Relaxed structures from a DFT study of interstitial O near the interface of HfO2/SiO2 on Si0.75Ge0.25(001) strained to Si

They can include metastable forms and reference structures, such as a clean host or a free molecule. Learned potentials proposed many of the starting structures, and made any amorphous part.

A periodic cell (Ge22H4Hf33O131Si100, charge +1, net moment 1 μB), relaxed in r2SCAN:
290
Lattice="10.8885 0 0 0 10.8885 0 1.0626 -0.3853 38.1647" pbc="T T T"
O 2.842 2.79 0.103
O 8.314 8.158 0.144
Si 4.053 3.883 0.2
Si 9.482 9.289 0.174
Si 4.073 9.412 0.248
Si 1.596 1.769 0.315
Si 2.004 7.07 0.271
Si 7.213 6.995 0.379
Si 7.51 1.82 0.462
Si 9.153 3.593 0.457
Ge 2.835 0.075 1.534
Si 0.252 8.16 1.485
Si 8.524 0.075 1.623
Si 5.686 2.797 1.591
Si 3.077 5.528 1.629
Ge 5.592 8.206 1.612
Ge 8.315 5.405 1.723
Ge 0.065 2.78 1.761
Si 4.3 1.402 2.912
Si 9.814 6.814 2.935
Ge 7.022 9.641 2.941
Ge 1.561 4.238 2.973
Si 1.519 9.546 2.951
Si 6.917 4.115 3.113
Si 4.335 6.837 3.088
Si 9.764 1.319 3.163
Ge 2.936 2.761 4.348
Ge 8.405 8.187 4.335
Si 5.615 0.068 4.363
Si 8.341 2.741 4.414
Si 0.2 5.531 4.426
Si 2.91 8.227 4.355
Si 0.26 -0.019 4.454
Si 5.651 5.502 4.49
Si 6.973 1.397 5.736
Si 1.565 6.883 5.736
Si 4.281 9.577 5.746
Si 1.585 1.394 5.783
Si 4.263 4.138 5.759
Si 9.729 4.12 5.757
Si 7.035 6.859 5.795
Si 9.742 9.549 5.753
Ge 8.354 0.033 7.126
Si 2.962 0.071 7.149
Si 0.201 2.756 7.14
Ge 5.608 2.751 7.137
Ge 2.908 5.509 7.147
Si 8.406 5.506 7.143
Si 5.651 8.222 7.145
Ge 11.067 8.181 7.163
Si 9.733 1.397 8.514
Si 1.533 4.133 8.513
Ge 7.006 4.157 8.514
Si 4.311 6.853 8.529
Ge 1.567 9.604 8.53
Si 6.999 9.563 8.532
Si 4.281 1.402 8.566
Si 9.706 6.833 8.572
Si 11.029 0.03 9.921
Si 5.679 0.052 9.905
Ge 8.358 2.738 9.941
Si 2.916 2.817 9.879
Si 5.643 5.505 9.926
Si 11.087 5.48 9.909
Si 8.354 8.227 9.925
Ge 2.952 8.209 9.954
Si 1.528 1.435 11.146
Si 4.292 4.143 11.295
Si 9.727 4.143 11.258
Si 1.525 6.844 11.3
Si 6.981 6.883 11.268
Si 4.372 9.589 11.277
Si 6.996 1.359 11.354
Si 9.68 9.573 11.356
Ge 2.938 0.127 12.514
Ge 11.029 2.693 12.605
Si 2.978 5.569 12.641
Si 5.6 2.714 12.688
Ge 8.364 5.526 12.652
Si 11.047 8.177 12.703
Si 8.35 0.059 12.799
Ge 5.693 8.227 12.771
Ge 1.611 4.121 13.85
Si 1.601 9.616 13.855
Si 6.961 4.113 13.956
Si 4.269 1.347 14.082
Si 9.678 1.44 14.135
Si 9.722 6.833 14.144
Si 4.169 6.974 14.11
Ge 7.054 9.603 14.331
Si 2.635 2.543 15.245
Si 0.489 0.239 15.323
Si 11.031 5.24 15.27
Si 3.236 8.796 15.365
Si 5.056 10.441 15.407
O 1.558 1.405 15.714
Si 8.548 3.488 15.689
Si 8.212 7.902 15.655
O 10.124 3.961 15.794
O 6.818 7.04 15.773
Si 6.521 5.441 15.878
H 0.916 5.899 16.346
O 7.9 4.822 16.51
O 3.043 3.321 16.6
O 8.141 2.269 16.701
O 11.172 10.267 16.701
H 5.292 -0.009 16.811
O 2.432 8.647 16.803
O 5.299 5.239 16.924
O 8.848 8.015 17.162
Si 1.245 9.367 17.682
Si 2.573 3.366 18.154
O 10.077 5.881 18.187
Si 7.851 2.642 18.265
O 1.048 3.936 18.264
O 6.368 3.31 18.366
Si 5.322 4.542 18.392
Si 9.775 7.457 18.392
O 11.184 8.256 18.362
O 2.688 1.878 18.746
O 9.212 3.436 18.735
O 3.784 4.232 18.825
O 1.964 10.25 18.821
Si 10.495 4.456 18.861
O 7.62 1.294 19.086
O 5.969 5.528 19.5
Si 2.072 0.731 19.691
O 9.018 7.689 19.829
O 0.562 1.23 20.05
O 6.709 9.964 20.162
Si 7.583 0.431 20.437
O 10.743 4.71 20.424
O 9.165 0.139 20.713
O 2.938 0.529 21.031
Si 6.41 5.119 21.012
Si 10.428 0.964 21.251
O 7.85 4.455 21.278
Si 9.216 7.933 21.428
Hf 6.02 8.718 21.502
O 5.297 4.085 21.617
O 6.409 6.59 21.712
O 7.073 1.156 21.781
O 3.27 5.691 21.844
O 10.388 8.893 21.786
Hf 9.734 4.4 22.029
O 10.065 2.352 22.087
O 4.163 8.162 22.052
O 2.853 3.082 22.336
O 9.34 6.517 22.268
O 1.567 7.631 22.332
O 7.878 8.507 22.257
Si 3.9 4.296 22.37
O 11.134 0.231 22.514
Si 3.031 7.119 22.549
O 5.416 10.21 22.742
Hf 3.147 0.975 22.953
O 11.311 4.762 23.332
Hf 0.723 9.173 23.308
Hf 7.604 6.58 23.528
O 2.617 9.892 23.459
Hf 6.592 0.798 23.681
O 4.907 1.892 23.735
O 1.618 1.763 23.937
O 3.859 4.527 24.03
O 6.487 4.946 23.998
Hf 10.46 1.484 24.139
O 8.879 4.809 24.137
O 8.427 1.923 24.166
O 3.367 7.143 24.224
O 5.897 7.561 24.218
Hf 4.46 9.139 24.301
Hf 1.862 3.777 24.358
O 11.487 7.771 24.843
Hf 10.451 5.979 24.917
O 10.649 10.541 24.902
O 8.758 7.405 24.97
O 6.236 10.101 25.053
O 3.728 0.284 25.229
Hf 7.519 3.545 25.185
Hf 5.054 5.865 25.157
O 11.008 3.022 25.435
O 6.591 1.621 25.699
O 1.397 5.424 25.654
Hf 4.552 2.149 25.873
O 2.73 2.961 26.087
O 5.603 3.956 26.111
Hf 2.177 7.265 26.187
O 3.732 8.723 26.203
O 6.715 6.223 26.491
O 3.78 5.97 26.685
O 8.615 9.719 26.69
O 9.804 5.94 26.788
Hf 6.835 10.597 26.914
O 1.463 0.725 27.02
Hf 8.312 7.539 26.957
O 1.296 9.071 27.039
Hf 10.534 10.366 26.958
O 8.01 3.706 27.077
Hf 3.033 10.429 27.067
O 9.931 1.399 27.197
Hf 0.951 2.665 27.33
O 4.699 0.857 27.518
O 6.503 8.772 27.719
Hf 6.521 4.87 28.059
O 1.96 6.855 28.246
O 9.989 7.899 28.186
O 7.272 1.085 28.352
O 10.399 3.86 28.375
Hf 8.886 2.443 28.538
O 2.245 3.747 28.497
O 4.909 3.636 28.637
Hf 3.397 5.421 28.664
O 8.035 6.125 28.719
Hf 9.966 5.804 28.916
O 5.238 6.347 29.02
O 2.781 9.672 29.031
O 10.628 10.286 29.043
Hf 0.849 8.465 29.14
Hf 5.602 1.835 29.358
O 0.931 1.817 29.517
Hf 5.775 8.287 29.547
O 7.305 3.418 29.565
O 5.413 10.44 29.822
O 3.736 1.462 30.067
O 11.076 6.894 30.285
O 9.281 1.833 30.442
Hf 2.362 2.922 30.367
O 7.395 8.173 30.524
O 2.911 5.071 30.554
Hf 10.904 0.444 30.747
Hf 3.611 10.318 30.679
O 9.54 4.623 30.899
O 4.41 8.426 31.054
O 0.934 9.319 31.051
O 5.858 2.456 31.4
Hf 7.932 3.196 31.548
O 1.954 0.816 31.77
O 1.057 3.645 31.819
Si 10.579 4.463 32.114
Si 7.715 8.368 32.094
O 3.503 3.336 32.24
O 7.077 4.885 32.227
Hf 11.166 7.823 32.286
O 9.886 0.049 32.446
O 2.394 7.171 32.424
O 9.173 7.805 32.374
O 7.462 9.913 32.478
Hf 2.514 5.143 32.613
Si 4.837 2.559 32.668
O 7.811 1.67 32.805
O 11.234 5.771 32.789
O 6.5 7.55 32.905
O 3.223 9.798 32.869
Si 8.411 0.206 33.08
O 4.269 1.082 33.068
O 4.725 5.9 33.101
Hf 4.06 7.911 33.105
Si 2.757 0.435 33.152
O 9.755 3.549 33.216
Si 6.374 5.898 33.233
O 5.448 3.29 33.998
O 11.214 8.688 34.082
O 1.931 0.747 34.472
O 2.431 5.153 34.587
O 8.263 0.027 34.71
O 7.188 5.805 34.652
Si 9.975 3.405 34.867
O 3.421 7.573 34.979
O 11.502 2.857 35.216
O 8.788 2.48 35.429
O 9.639 4.883 35.421
O 9.266 7.444 35.401
O 3.487 2.521 35.496
Si 5.113 2.774 35.516
Si 10.767 8.111 35.504
Si 1.954 1.941 35.571
Si 8.493 6.034 35.594
Si 2.439 6.415 35.586
Si 7.801 1.211 35.7
O 6.189 1.543 35.679
O 11.826 6.955 35.904
O 5.445 3.782 36.768
O 10.815 9.202 36.751
O 1.852 1.264 37.049
O 2.853 5.846 37.066
O 7.877 5.971 37.106
O 8.118 0.747 37.214
H 5.78 9.602 37.205
H 10.74 3.662 37.323
O 4.02 7.925 37.965

A periodic cell (Ge22H4Hf33O131Si100, charge -1, net moment 1 μB), relaxed in r2SCAN:
290
Lattice="10.8885 0 0 0 10.8885 0 1.0626 -0.3853 38.1647" pbc="T T T"
O 2.84 2.781 0.064
O 8.308 8.151 0.107
Si 4.049 3.875 0.22
Si 9.476 9.283 0.196
Si 1.597 1.76 0.332
Si 1.998 7.071 0.297
Si 4.066 9.402 0.269
Si 7.206 6.995 0.398
Si 7.504 1.814 0.489
Si 9.143 3.585 0.479
Ge 2.83 0.07 1.536
Si 0.242 8.153 1.494
Si 8.518 0.065 1.631
Si 5.676 2.789 1.601
Si 3.073 5.521 1.634
Ge 5.588 8.198 1.619
Ge 8.307 5.407 1.726
Ge 0.068 2.773 1.759
Si 4.293 1.393 2.932
Ge 1.558 4.231 2.991
Si 9.807 6.809 2.958
Si 1.517 9.54 2.961
Ge 7.018 9.632 2.961
Si 6.914 4.111 3.121
Si 4.333 6.826 3.101
Si 9.765 1.313 3.168
Ge 8.4 8.181 4.341
Si 5.612 0.062 4.365
Si 8.34 2.734 4.415
Ge 2.931 2.755 4.35
Si 0.203 5.529 4.427
Si 2.908 8.22 4.359
Si 0.257 -0.026 4.46
Si 5.648 5.492 4.498
Si 6.971 1.393 5.744
Si 1.563 6.879 5.75
Si 1.583 1.388 5.792
Si 4.258 4.128 5.773
Si 9.728 4.118 5.763
Si 7.032 6.852 5.807
Si 9.739 9.543 5.766
Si 4.279 9.571 5.756
Ge 8.353 0.031 7.125
Ge 5.606 2.741 7.139
Si 11.086 2.751 7.142
Ge 2.907 5.505 7.148
Si 8.405 5.501 7.148
Si 5.649 8.216 7.15
Si 2.961 0.066 7.154
Ge 11.067 8.176 7.167
Si 9.733 1.391 8.523
Si 1.53 4.13 8.518
Ge 7.005 4.149 8.521
Si 4.309 6.848 8.538
Ge 1.567 9.6 8.54
Si 6.999 9.563 8.538
Si 4.279 1.395 8.578
Si 9.705 6.83 8.582
Si 5.678 0.042 9.915
Si 11.032 0.027 9.92
Ge 8.358 2.733 9.939
Si 2.914 2.813 9.879
Si 5.642 5.499 9.922
Si 11.084 5.474 9.912
Si 8.352 8.23 9.928
Ge 2.953 8.204 9.956
Si 1.524 1.436 11.152
Si 4.28 4.15 11.296
Si 9.73 4.131 11.267
Si 1.526 6.834 11.301
Si 6.978 6.882 11.268
Si 4.377 9.576 11.294
Si 6.999 1.356 11.363
Si 9.676 9.581 11.366
Ge 2.939 0.121 12.501
Ge 11.02 2.676 12.605
Ge 8.36 5.522 12.633
Si 2.988 5.591 12.646
Si 5.6 2.727 12.675
Si 11.057 8.182 12.695
Si 8.367 0.074 12.815
Ge 5.672 8.189 12.782
Ge 1.614 4.119 13.83
Si 1.603 9.622 13.864
Si 6.976 4.105 13.954
Si 4.277 1.344 14.067
Si 9.727 6.826 14.128
Si 9.651 1.481 14.191
Si 4.229 6.884 14.181
Ge 7.055 9.587 14.311
Si 2.638 2.536 15.214
Si 11.026 5.226 15.248
Si 0.488 0.241 15.282
Si 3.244 8.761 15.309
Si 5.049 10.417 15.371
Si 8.577 3.384 15.605
Si 8.224 7.9 15.633
O 1.566 1.403 15.709
O 10.126 3.97 15.828
O 6.865 7.01 15.831
Si 6.54 5.409 15.851
H 0.91 5.906 16.317
O 7.879 4.715 16.497
O 3.053 3.312 16.585
O 8.145 2.22 16.706
O 11.186 10.28 16.694
H 5.268 -0.033 16.782
O 2.456 8.646 16.785
O 5.314 5.226 16.919
O 8.874 8.052 17.151
Si 1.269 9.371 17.638
Si 2.58 3.373 18.124
Si 7.857 2.66 18.232
O 10.079 5.904 18.19
O 1.057 3.945 18.265
O 6.365 3.298 18.411
Si 5.326 4.537 18.371
Si 9.797 7.486 18.362
O 11.21 8.273 18.366
O 9.211 3.451 18.745
O 2.686 1.894 18.752
O 3.787 4.232 18.821
Si 10.495 4.467 18.823
O 1.981 10.245 18.81
O 7.663 1.322 19.105
O 5.959 5.528 19.5
Si 2.07 0.728 19.659
O 9.042 7.711 19.823
O 11.444 1.216 20.039
O 6.711 9.99 20.169
Si 7.587 0.459 20.436
O 10.743 4.715 20.404
O 9.155 0.137 20.77
O 2.926 0.539 21.021
Si 6.4 5.115 21
Si 10.437 0.965 21.249
O 7.843 4.47 21.306
Si 9.221 7.936 21.416
Hf 6.024 8.716 21.473
O 5.293 4.082 21.627
O 6.39 6.585 21.715
O 7.058 1.182 21.781
O 3.27 5.701 21.849
O 10.372 8.903 21.826
Hf 9.745 4.408 21.995
O 10.079 2.354 22.092
O 4.169 8.172 22.077
O 7.869 8.493 22.242
O 2.838 3.096 22.338
O 9.349 6.521 22.268
O 1.57 7.643 22.338
Si 3.895 4.301 22.367
O 11.166 0.244 22.513
Si 3.032 7.127 22.554
O 5.441 10.197 22.737
Hf 3.128 0.983 22.928
O 11.308 4.767 23.332
Hf 0.727 9.185 23.315
Hf 7.601 6.567 23.507
O 2.628 9.902 23.462
Hf 6.588 0.803 23.667
O 4.893 1.883 23.727
O 1.621 1.773 23.949
O 3.857 4.527 24.031
O 6.482 4.94 24.005
Hf 10.462 1.495 24.129
O 8.876 4.813 24.144
O 8.428 1.922 24.169
O 3.364 7.142 24.23
O 5.899 7.551 24.231
Hf 4.471 9.136 24.291
Hf 1.859 3.785 24.358
O 11.484 7.781 24.849
Hf 10.445 5.987 24.906
O 10.649 10.553 24.902
O 8.746 7.404 24.962
O 6.236 10.104 25.053
O 3.729 0.285 25.246
Hf 7.522 3.547 25.184
Hf 5.054 5.865 25.161
O 11.005 3.025 25.438
O 6.585 1.626 25.691
O 1.391 5.432 25.653
Hf 4.545 2.148 25.863
O 2.729 2.97 26.091
O 5.603 3.957 26.121
Hf 2.176 7.27 26.188
O 3.731 8.724 26.202
O 6.71 6.229 26.502
O 3.775 5.971 26.687
O 8.616 9.724 26.688
O 9.801 5.95 26.783
Hf 8.311 7.54 26.949
Hf 6.838 10.607 26.908
O 1.465 0.728 27.024
O 1.298 9.077 27.042
Hf 10.536 10.372 26.957
O 8.009 3.711 27.078
Hf 3.037 10.431 27.07
O 9.932 1.402 27.204
Hf 0.953 2.669 27.331
O 4.7 0.868 27.522
O 6.498 8.788 27.72
Hf 6.52 4.873 28.062
O 1.963 6.864 28.248
O 9.989 7.906 28.184
O 7.272 1.095 28.35
O 10.399 3.868 28.372
Hf 8.887 2.45 28.542
O 2.242 3.756 28.498
O 4.907 3.65 28.65
Hf 3.398 5.427 28.67
O 8.036 6.129 28.72
Hf 9.967 5.811 28.915
O 5.238 6.358 29.021
O 2.784 9.678 29.04
O 10.628 10.292 29.043
Hf 0.847 8.47 29.145
Hf 5.601 1.842 29.362
O 0.931 1.824 29.517
Hf 5.77 8.298 29.549
O 7.307 3.423 29.568
O 5.417 10.457 29.831
O 3.732 1.472 30.062
O 11.077 6.897 30.281
O 9.284 1.839 30.441
Hf 2.361 2.931 30.37
O 7.39 8.179 30.523
O 2.909 5.077 30.556
Hf 3.614 10.33 30.688
Hf 10.904 0.449 30.751
O 9.541 4.629 30.895
O 4.411 8.438 31.055
O 0.925 9.323 31.054
O 5.852 2.468 31.4
Hf 7.931 3.205 31.556
O 1.951 0.819 31.766
O 1.054 3.648 31.82
Si 10.576 4.467 32.116
Si 7.714 8.368 32.094
O 3.499 3.34 32.24
O 7.072 4.894 32.222
Hf 11.166 7.83 32.303
O 9.883 0.056 32.443
O 2.393 7.175 32.421
O 9.173 7.802 32.36
O 7.465 9.913 32.476
Hf 2.512 5.146 32.626
Si 4.835 2.564 32.675
O 7.804 1.667 32.787
O 11.234 5.775 32.786
O 6.499 7.553 32.904
O 3.214 9.801 32.867
O 4.267 1.078 33.045
Si 8.409 0.21 33.086
O 4.723 5.906 33.099
Hf 4.055 7.914 33.119
Si 2.752 0.44 33.156
O 9.745 3.554 33.211
Si 6.373 5.901 33.24
O 5.445 3.291 34.001
O 11.196 8.7 34.084
O 1.924 0.751 34.468
O 2.437 5.163 34.587
O 8.256 0.034 34.709
O 7.186 5.806 34.651
Si 9.97 3.408 34.874
O 3.414 7.576 34.974
O 11.5 2.859 35.197
O 8.776 2.481 35.407
O 9.634 4.89 35.409
O 9.257 7.447 35.382
O 3.482 2.522 35.468
Si 5.109 2.777 35.531
Si 10.753 8.12 35.517
Si 1.95 1.941 35.583
Si 8.487 6.038 35.61
Si 2.433 6.419 35.605
Si 7.796 1.213 35.715
O 6.183 1.539 35.665
O 11.814 6.952 35.873
O 5.444 3.782 36.77
O 10.814 9.201 36.756
O 1.853 1.26 37.046
O 2.839 5.853 37.074
O 7.87 5.973 37.108
O 8.121 0.755 37.217
H 5.775 9.587 37.221
H 10.7 3.628 37.321
O 4.013 7.918 37.956

A periodic cell (Ge22H4Hf33O131Si100, charge -2), relaxed in r2SCAN:
290
Lattice="10.8885 0 0 0 10.8885 0 1.0626 -0.3853 38.1647" pbc="T T T"
O 2.859 2.751 0.117
Si 4.061 3.855 0.232
O 8.327 8.121 0.159
Si 9.488 9.262 0.202
Si 1.606 1.737 0.344
Si 2.01 7.047 0.289
Si 4.091 9.378 0.295
Si 7.214 6.97 0.413
Si 7.513 1.789 0.486
Si 9.159 3.557 0.499
Si 0.26 8.129 1.502
Ge 2.845 0.044 1.554
Si 8.529 0.041 1.64
Si 5.694 2.765 1.616
Si 3.08 5.497 1.643
Ge 5.606 8.169 1.649
Ge 8.316 5.375 1.743
Ge 0.081 2.739 1.783
Si 4.316 1.361 2.948
Ge 1.577 4.197 3.007
Si 9.829 6.775 2.967
Si 1.539 9.503 2.978
Ge 7.042 9.601 2.982
Si 6.935 4.074 3.146
Si 4.35 6.788 3.119
Si 9.781 1.273 3.186
Si 5.635 0.025 4.385
Ge 2.953 2.72 4.368
Si 8.365 2.694 4.439
Si 0.222 5.491 4.444
Ge 8.425 8.143 4.359
Si 2.931 8.181 4.379
Si 5.668 5.454 4.523
Si 0.278 10.823 4.478
Si 1.611 1.345 5.811
Si 7 1.346 5.768
Si 4.281 4.085 5.798
Si 9.759 4.073 5.788
Si 1.591 6.832 5.766
Si 7.064 6.809 5.832
Si 4.309 9.526 5.778
Si 9.767 9.498 5.788
Si 2.989 0.018 7.173
Ge 8.384 -0.018 7.151
Si 0.233 2.708 7.171
Ge 5.635 2.696 7.156
Si 8.434 5.447 7.178
Ge 2.932 5.463 7.178
Ge 0.208 8.123 7.182
Si 5.682 8.172 7.178
Si 9.764 1.345 8.547
Si 4.321 1.341 8.594
Si 1.571 4.078 8.559
Ge 7.027 4.093 8.551
Si 4.348 6.796 8.567
Si 9.754 6.767 8.607
Ge 1.599 9.54 8.554
Si 7.04 9.508 8.573
Si 5.723 0.003 9.943
Si 11.066 -0.032 9.928
Si 2.978 2.763 9.907
Si 8.393 8.148 9.949
Ge 8.381 2.675 9.969
Si 5.669 5.439 9.963
Si 11.12 5.413 9.963
Ge 2.992 8.154 9.976
Si 1.585 1.367 11.141
Si 9.725 4.084 11.31
Si 1.589 6.773 11.336
Si 7.035 6.792 11.308
Si 4.416 9.538 11.306
Si 7.028 1.31 11.42
Si 4.348 4.07 11.366
Si 9.723 9.5 11.367
Ge 3.008 0.098 12.519
Ge 11.074 2.612 12.554
Ge 8.377 5.448 12.743
Si 3.009 5.487 12.695
Si 11.12 8.133 12.702
Si 8.359 -0.075 12.813
Si 5.694 2.7 12.798
Ge 5.736 8.158 12.757
Si 1.695 9.558 13.844
Ge 1.577 4.043 13.866
Si 4.314 1.308 14.128
Si 9.799 1.254 14.074
Si 9.796 6.808 14.147
Si 7.027 4.062 14.206
Si 4.295 6.848 14.159
Ge 7.077 9.471 14.389
Si 2.64 2.499 15.25
Si 0.594 0.109 15.293
Si 10.979 5.159 15.298
Si 3.291 8.676 15.302
Si 8.755 2.895 15.351
Si 5.07 10.355 15.414
Si 5.868 5.722 15.492
O 1.585 1.338 15.712
Si 8.31 7.79 15.712
O 9.893 4.004 15.758
O 7.09 6.724 15.907
H 0.931 5.725 16.364
O 2.956 3.381 16.563
O 8.205 2.114 16.665
O 2.464 8.433 16.712
O 11.264 10.138 16.665
H 5.301 -0.125 16.828
O 5.1 5.415 16.89
O 8.948 8.046 17.185
Si 1.354 9.23 17.63
O 6.276 3.344 17.846
O 10.098 5.835 18.029
Si 7.771 2.733 18.12
Si 2.509 3.367 18.138
Si 5.266 4.538 18.247
O 1.016 3.954 18.335
Si 9.875 7.375 18.404
O 11.29 8.19 18.394
O 8.927 3.769 18.508
O 2.668 1.837 18.596
O 2.229 10.137 18.634
O 3.77 4.193 18.791
Si 10.421 4.403 19.012
O 7.482 1.55 19.152
O 6.048 5.35 19.407
Si 2.134 0.62 19.517
O 9.117 7.703 19.838
O 0.597 0.86 19.855
O 6.839 10.137 20.217
O 10.403 3.043 20.306
O 10.596 5.376 20.33
Si 7.607 0.677 20.502
O 3.048 0.553 20.845
O 9.18 0.559 20.833
Si 6.353 5.123 20.984
Si 10.523 1.476 21.051
O 7.81 4.615 21.443
Si 9.268 7.97 21.439
Hf 6.041 8.788 21.403
O 5.197 4.128 21.579
O 6.257 6.624 21.605
O 6.943 1.374 21.8
O 3.205 5.803 21.807
O 10.251 9.129 21.842
Hf 9.834 4.444 21.858
O 4.159 8.27 22.033
O 2.699 3.192 22.198
O 1.554 7.839 22.227
O 7.838 8.424 22.177
Si 3.782 4.371 22.3
O 11.476 0.565 22.352
O 10.066 2.457 22.446
O 9.449 6.616 22.381
Si 2.988 7.249 22.489
Hf 2.83 1.097 22.732
O 5.578 10.165 22.732
Hf 0.722 9.395 23.214
O 11.303 4.891 23.285
Hf 7.545 6.53 23.388
O 2.676 10.032 23.42
Hf 6.476 0.89 23.649
O 4.684 1.829 23.673
O 3.777 4.557 23.973
O 6.4 4.942 23.979
O 1.622 1.935 24.102
O 8.822 4.855 24.139
Hf 10.443 1.615 24.194
O 3.291 7.222 24.171
O 5.847 7.55 24.182
O 8.345 1.908 24.287
Hf 4.451 9.196 24.253
Hf 1.785 3.925 24.401
O 11.452 7.916 24.742
Hf 10.367 6.133 24.765
O 10.662 10.594 24.822
O 8.615 7.444 24.89
Hf 4.996 5.908 25.128
O 6.152 10.157 25.066
Hf 7.48 3.595 25.161
O 3.668 0.309 25.364
O 10.924 3.166 25.49
O 1.28 5.561 25.624
O 6.422 1.701 25.669
Hf 4.408 2.184 25.797
O 5.531 4.027 26.138
Hf 2.103 7.366 26.123
O 2.658 3.126 26.167
O 3.683 8.766 26.181
O 6.619 6.304 26.492
O 3.685 6.029 26.647
O 8.58 9.781 26.615
O 9.737 6.06 26.704
Hf 6.815 -0.218 26.867
Hf 8.243 7.586 26.867
Hf 10.501 10.425 26.891
O 1.411 0.791 27.033
O 1.245 9.138 27.03
O 7.939 3.762 27.073
Hf 2.995 10.478 27.09
O 9.868 1.449 27.159
Hf 0.905 2.739 27.327
O 4.599 1.001 27.569
O 6.468 8.875 27.718
Hf 6.436 4.923 28.02
O 1.871 6.926 28.22
O 9.92 7.976 28.157
O 7.205 1.151 28.328
O 10.321 3.926 28.361
Hf 8.819 2.498 28.5
O 2.138 3.859 28.536
Hf 3.319 5.517 28.634
O 4.82 3.742 28.693
O 7.979 6.164 28.682
Hf 9.91 5.886 28.823
O 5.162 6.445 28.991
O 10.579 10.359 29.004
Hf 11.658 8.525 29.12
O 2.718 9.695 29.077
Hf 5.52 1.908 29.312
O 0.891 1.885 29.536
O 7.236 3.463 29.55
Hf 5.735 8.356 29.528
O 5.356 10.492 29.816
O 3.683 1.517 30.104
O 10.986 6.948 30.268
O 9.214 1.869 30.413
Hf 2.33 2.999 30.36
O 7.343 8.21 30.533
O 2.879 5.162 30.561
Hf 10.846 0.5 30.716
Hf 3.571 10.369 30.689
O 9.477 4.635 30.932
O 11.724 9.367 31.045
O 4.399 8.484 31.082
O 5.807 2.501 31.404
Hf 7.871 3.24 31.512
O 1.893 0.844 31.787
O 1.025 3.699 31.818
Si 10.534 4.493 32.125
Si 7.663 8.421 32.096
O 3.466 3.4 32.249
O 7.038 4.927 32.244
Hf 11.105 7.864 32.268
O 9.842 0.105 32.436
O 2.346 7.231 32.43
O 9.119 7.863 32.394
O 7.412 9.971 32.472
Hf 2.464 5.199 32.595
Si 4.793 2.606 32.67
O 7.777 1.73 32.807
O 11.186 5.815 32.782
O 6.469 7.6 32.933
O 3.182 9.841 32.889
Si 8.372 0.263 33.067
O 4.212 1.136 33.08
O 4.695 5.951 33.118
Hf 4.02 7.956 33.103
Si 2.705 0.476 33.158
Si 6.343 5.945 33.248
O 9.765 3.57 33.259
O 5.409 3.317 34.016
O 11.172 8.704 34.091
O 1.896 0.777 34.494
O 2.404 5.187 34.579
O 8.238 0.064 34.7
O 7.162 5.838 34.669
Si 9.968 3.429 34.899
O 3.392 7.609 34.993
O 11.492 2.883 35.272
O 9.239 7.46 35.427
O 3.47 2.538 35.529
O 8.783 2.498 35.462
Si 5.096 2.792 35.532
O 9.616 4.903 35.459
Si 10.744 8.123 35.516
Si 1.94 1.955 35.607
Si 8.465 6.051 35.619
Si 2.421 6.438 35.59
Si 7.791 1.232 35.713
O 6.178 1.564 35.689
O 11.804 6.968 35.915
O 5.437 3.782 36.797
O 10.8 9.201 36.776
O 1.856 1.252 37.074
O 2.84 5.854 37.066
O 7.85 5.977 37.13
O 8.11 0.746 37.222
H 5.813 9.566 37.259
H 10.737 3.627 37.362
O 4.042 7.894 37.99
